Simulation summary

When a nitrogen interstitial (N_{i}) in PZT 50/50 (R3m) is calculated with r2SCAN with HSE06 band edges (remark: a lower state may be missing; the guest may have taken a host atom's site; the host's gap is unsure), the (3-/-) charge transition level above the VBM is 2.48 eV and the (3-/-) charge transition level below the CBM is 1.39 eV.
When boron replacing molybdenum (B_{Mo}) in 3R-molybdenum disulphide (R3m) is calculated with r2SCAN+rVV10 with HSE06 band edges (remark: this method missed its lab check), the (-/0) charge transition level above the VBM is 0.39 eV, the (-/0) charge transition level below the CBM is 1.04 eV, the (2-/-) charge transition level above the VBM is 1.04 eV and the (2-/-) charge transition level below the CBM is 0.39 eV.
We ran G0W0 from r2SCAN + r2SCAN relaxation energies on a hydrogen interstitial (H_{i}) in bromellite (beryllium oxide) (remark: the host's gap may be too narrow; not converged with the cell's size; not checked against measurements) and found that its (-/+) charge transition level above the VBM is 6.42 eV.
We ran r2SCAN with HSE06 band edges on chromium replacing hafnium (Cr_{Hf}) in HZO (Cmmm) (remark: less sure for a partly filled d or f shell; the host's gap may be too narrow; this method missed its lab check) and found that its (+/2+) charge transition level above the VBM is 0.76 eV, its (+/2+) charge transition level below the CBM is 4.54 eV, its (0/+) charge transition level above the VBM is 1.13 eV, its (0/+) charge transition level below the CBM is 4.17 eV, its (-/0) charge transition level above the VBM is 1.63 eV and its (-/0) charge transition level below the CBM is 3.67 eV.
When an adatom of Ti on free-standing monolayer 1T-PtSe2 is calculated with r2SCAN+rVV10 (remark: the same atoms are lower as another defect; such values missed their lab check), the (0/+) charge transition level above the VBM is 0.08 eV, the (0/+) charge transition level below the CBM is 1.50 eV and the (+1/0) transition level referenced to vacuum is -5.87 eV.
When interstitial Co in diamond cubic Si (Fd-3m) (net spin 2 μB at charge +1 and 1 μB at charge 0) is calculated with r2SCAN (remark: the spin is unsure; this method missed its lab check), the (0/+) charge transition level above the VBM is 0.55 eV and the (0/+) charge transition level below the CBM is 0.22 eV. Measurements on Si (Fd-3m) find a defect level above the valence band of 0.31 eV (for Co, donor, assigned to interstitial Co, site assignment unconfirmed).
When interstitial P in B4C (Cm) is calculated with DD-RSH-CAM (remark: a lower state may be missing; this method missed its lab check), the (2+/3+) charge transition level above the VBM is 0.79 eV, the (2+/3+) charge transition level below the CBM is 3.23 eV, the (-/0) charge transition level above the VBM is 2.04 eV, the (-/0) charge transition level below the CBM is 1.97 eV, the (3-/-) charge transition level above the VBM is 3.57 eV and the (3-/-) charge transition level below the CBM is 0.44 eV.
We ran r2SCAN with HSE06 band edges + a polaron self-interaction correction on germanium replacing carbon (Ge_{C}) in silicon carbodiimide nitride (Aea2) (remark: the host's gap may be too narrow) and found that its (0/+) charge transition level above the VBM is 0.80 eV and its (0/+) charge transition level below the CBM is 4.98 eV.
When an oxygen interstitial (O_{i}) in anosovite-type tantalum(V) nitride is calculated with HSE06 (remark: a lower state may be missing; this method missed its lab check), the (2-/0) charge transition level above the VBM is 1.76 eV and the (2-/0) charge transition level below the CBM is 0.51 eV.
We ran HSE06 on a magnesium vacancy defect (Vac_{Mg}) in magnesium oxide (Fm-3m) (ground-state configuration in each charge state) (remark: not checked against measurements) and found that its (-/0) charge transition level above the VBM is 0.75 eV, its pressure coefficient of the (0/-1) transition level relative to the valence band maximum is 3 meV/GPa and its pressure derivative of the (0/-1) level depth below the conduction-band minimum is 61 meV/GPa.
When copper replacing titanium (Cu_{Ti}) in cubic STO is calculated with DD-RSH-CAM (remark: less sure for a partly filled d or f shell; this method missed its lab check), the (-/0) charge transition level above the VBM is 0.86 eV, the (-/0) charge transition level below the CBM is 3.40 eV, the (2-/-) charge transition level above the VBM is 1.29 eV and the (2-/-) charge transition level below the CBM is 2.98 eV.
We ran r2SCAN on rhenium replacing zirconium (Re_{Zr}) in m-zirconium dioxide (ground-state configuration in each charge state) (remark: not checked against measurements) and found that its (0/+) charge transition level above the VBM is 2.43 eV, its pressure coefficient of the (+1/0) transition level relative to the valence band maximum is 39 meV/GPa and its pressure derivative of the (+1/0) level depth below the conduction-band minimum is -38 meV/GPa.
When an extra Na atom in hydrogenated amorphous silicon carbonitride (SiCN:H) with 39% H (mean over cells' lowest sites) is calculated with DD-PBE0 on r2SCAN geometries (remark: not checked against measurements; the glass is a bond-switching model; charge or spin leaves the guest in some cells), the (0/+) charge transition level above the VBM is 4.12 eV.
When sulfur replacing oxygen (S_{O}) in IGZO (P2/m) (cation-ordered structure, O site coordinated by 2 Ga + 2 Zn, average distance 2.03 Å, total magnetic moment 1 μB for q = +1 and 0 μB for q = 0, metastable configuration for q = 0) is calculated with HISS (remark: one charge is never the lowest (negative U); this method missed its lab check), the (0/+) charge transition level above the VBM is 1.24 eV and the (0/+) charge transition level below the CBM is 2.80 eV.
We ran dielectric-dependent range-separated hybrid r2SCAN on Fe adatom on a freestanding 2H-WSe2 monolayer (remark: such values missed their lab check) and found that its (0/+) charge transition level above the VBM is 1.30 eV, its (0/+) charge transition level below the CBM is 1.27 eV and its (+1/0) transition level referenced to vacuum is -4.46 eV.
We ran DD-PBE0 on r2SCAN geometries on a single La atom inserted into an amorphous SiN:H network with 20 at.% H (ground-state site in each structural model, averaged over models) (remark: not checked against measurements; the glass is a bond-switching model; charge or spin leaves the guest in some cells; the guest binds to a flaw of the glass in some cells) and found that its (0/+) charge transition level above the VBM is 4.36 eV.